{"formula": "orthorhombic ScVO3", "sg": "Ibca", "xc": "HSE06", "ΔHf [eV atom⁻¹]": -3.25}
{"formula": "ThNi2", "sg": "P6/mmm", "xc": "r²SCAN", "ΔHf [eV atom⁻¹]": -0.36}
{"formula": "tetragonal Ti7WAl24", "sg": "P4/mmm", "xc": "r²SCAN", "ΔHf [eV atom⁻¹]": -0.41}
{"formula": "tetragonal ordered BeGe0.5Si0.5As2", "sg": "I-4", "xc": "r²SCAN", "ΔHf [eV atom⁻¹]": -0.27}